With r²SCAN+rVV10, we obtain for the reaction CoCp2 → C10H9Co* + H* (by C-H scission; CoCp2 = bis(cyclopentadienyl)cobalt) at a full inhibitor layer of (dimethylamino)trimethylsilane (bound by SiMe3(NMe2) → SiC5H14N* + ½ H2; 1.9 per nm²) on bare Ru(0001) (1.57 nm² cell) (remark: not checked against measurements; the inhibitors move aside, over an unknown barrier) a reaction energy (from the separated reactants to the adsorbed products) of -0.92 eV.